First-principles data

compound, symmetry, system, functional, result, measured
Al3Ga2ScN6, #8, "neutral gallium vacancy (VGa) (site 1 of 2), 36-atom cell", PBE, net spin magnetic moment per cell 3.001 μ_B; highest spin moment of any atom 0.433 μ_B, -
rock salt SnTe, -, "(001) surface plane, 19.2 Å film", SCAN, computed smallest direct gap 0.390 eV, "bulk SnTe (NaCl type, Fm-3m): band gap = 0.18 eV (300 K)"